formula	space group	system	theory	result
rutile GeO2	P42/mnm, no. 136	Cd at the Ge position, charge 0, spin 1, about D2h symmetry	HSE06	N↑ − N↓ summed over all Cd atoms 0.32 electrons; N↑ − N↓ summed over all Ge atoms -0.03 electrons; N↑ − N↓ summed over all O atoms 1.71 electrons
rutile SnO2	P42/mnm, no. 136	Cd at the Sn position, charge 0, spin 1, about D2h symmetry	r2SCAN on HSE06 geometries	N↑ − N↓ summed over all Cd atoms 0.25 electrons; N↑ − N↓ summed over all O atoms 1.78 electrons; N↑ − N↓ summed over all Sn atoms -0.02 electrons
hexagonal GaN	-	Zn–Cd defect pair (Zn_{Ga}–Cd_{Ga}), charge -1, spin 1/2, about C1 symmetry	r2SCAN on HSE06 geometries	N↑ − N↓ summed over all Cd atoms 0.04 electrons; N↑ − N↓ summed over all Ga atoms -0.01 electrons; N↑ − N↓ summed over all N atoms 0.94 electrons; N↑ − N↓ summed over all Zn atoms 0.03 electrons